{"formula": "CdZnSeTe", "sg": "R3m", "case": "+1.6% biaxial strain in the (10-10) plane", "xc": "Stillinger-Weber (force field)", "strain energy E_s [meV/atom]": 4.373, "mean in-plane normal stress in the tension-positive convention [GPa]": 1.555}
{"formula": "Yb-Pd-Cu compound YbPdCu4", "sg": "No. 216", "xc": "r2SCAN", "calculated VBM–CBM gap [eV]": 0.00, "observed": "band gap 0 eV (a metal, no gap)"}
{"formula": "CuAuZnGeTe4", "sg": "I-4", "xc": "PBEsol+D3(BJ)", "remark": "doubtful: it includes the strain energy of another functional's geometry", "heat of formation [eV/atom]": -0.02}
{"formula": "Cd2Zn3O5", "sg": "R-3m", "xc": "BLYP", "calculated minimum direct band gap [eV]": 0.420, "observed": "Cd0.4Zn0.6O (alloy, wurtzite, P63mc): optical gap 2.95 eV (direct, electrodeposited polycrystalline film, optical transmission)"}
{"formula": "TiTaNb4N6", "sg": "P-6m2", "xc": "HSE06", "mean atomic volume [Å³ per atom]": 10.3}
{"formula": "ordered Ni2Sn0.5Si0.5O4", "sg": "No. 216", "xc": "AM05", "net magnetic moment μ [μB/atom]": 0.57}
{"formula": "ZrMoSi (zirconium molybdenum silicide)", "sg": "No. 189", "xc": "PBEsol", "remark": "without LO-TO splitting", "ω_max(Γ) [cm^-1]": 406}
{"formula": "ZrTe2", "sg": "P21/m", "xc": "PET-OMAD-S (machine-learned potential)", "B_0 [GPa]": 57}
{"formula": "Nb-Ni-Ga compound NbNi4Ga", "sg": "No. 12", "case": "(010) plane strained biaxially by -2%", "xc": "PBEsol", "remark": "without LO-TO splitting", "ω_max(Γ) [cm^-1]": 322}
{"formula": "full-Heusler Co2MnGa", "case": "(111) plane strained biaxially by +1%", "xc": "HSE06", "remark": "doubtful", "mean atomic volume [Å³ per atom]": 13.8}
{"formula": "InAl2GaP2Bi2", "sg": "Amm2", "xc": "PBEsol", "B_0 [GPa]": 55}
{"formula": "Co-Pd compound CoPd3", "sg": "No. 123", "case": "(001) plane strained biaxially by -1%", "xc": "PBEsol", "remark": "doubtful", "Fermi velocity averaged over the Fermi surface [10⁵ m/s]": 3.678}